DFT results

With HSE06, we obtain for an O atom occupying a N lattice site next to a Mn atom occupying a Ga lattice site in wurtzite gallium mononitride in P63mc (charge 0, spin 5/2, about Cs symmetry, nucleus: Ga with 4 N at 1.92 to 1.96 Å, 3.17 Å from the atom with the most spin, mean of 2 alike) (remark: the isotropic part lacks core polarization) a principal value of A(⁶⁹Ga) closest to zero of 6.52 MHz, a ⁶⁹Ga A-tensor eigenvalue of intermediate magnitude of 7.25 MHz and a ⁶⁹Ga principal hyperfine coupling constant (largest in magnitude) of 8.81 MHz.